{"compound": "MgZn3Se4 (magnesium zinc selenide)", "space_group": "#215", "system": "point defect P_Zn, alloy with an ordered atomic arrangement", "method": "r²SCAN with HSE06 band edges", "remark": "such peaks were too low in GaN", "emission peak energy for radiative hole capture in charge state 0 [eV]": 0.69}